* intermetallic MnNi$_{2}$ (Cmcm): MEAM (force field) (remark: not the ground state) B$_{0}$ 177 GPa